DFT results

Task: estimate the r²SCAN result for Ti5Ta [P2/m].
Answer: density of states within about 0.4 eV of the Fermi energy 1.477 states/eV per atom